DFT results

Q: What does BEEF-vdW give for LaZnSi2 (P2_1/m) (uniaxial ε_[100] = +1.5%, ε⊥ = 0)?
A: The average DOS within approximately ±0.2 eV of the Fermi level is 0.374 states/eV per atom, the energy difference ΔE with respect to the unstrained lattice is 1.314 meV/atom and the uniaxial stress (tension positive) is 1.466 GPa.

Task: estimate the DFT-r2SCAN result for Fe3Pd5 (Cmmm) (spin-polarized, FM).
Answer: a-axis lattice constant 7.609 Å, b-axis length 7.793 Å, lattice constant c 3.804 Å, ρ 10.30 g/cc and avg. NN distance rNN 2.660 Å

Q: What does DFT (LDA) give for B1 LaN?
A: The polycrystalline longitudinal sound velocity is 5.678 km/s, the isotropic aggregate VS is 3.146 km/s and the θD from elastic constants is 400.0 K.
Experiment gives it a Debye temperature of 300 K (B1, calorimetric, computed per mole of metal atoms only, low-temperature specific heat).

Task: estimate the DFT-PBEsol result for RhCoHgAl (F-43m).
Answer: V/N 14.2 Å³/atom

Q: What does DFT-r2SCAN give for HfTaMo2O8 (C2/m)?
A: The formation energy is -2.74 eV per atom.

Task: estimate the HISS result for V2RhPt (P4/mmm).
Answer: min. optical phonon freq. at Γ (imag. as negative) 85.19 cm^-1

Task: estimate the PET-MAD-S 1.6 (machine-learned potential) result for Cd3Zn3SeTe5 (P3m1).
Answer: V/N 30.8 Å³/atom

Q: What does r2SCAN+rVV10 give for C6H8Cl2N2Pd (P2/c) (-1% (010) biaxial strain)?
A: The directionally averaged hole effective mass (harmonic mean) is 1.079 m₀.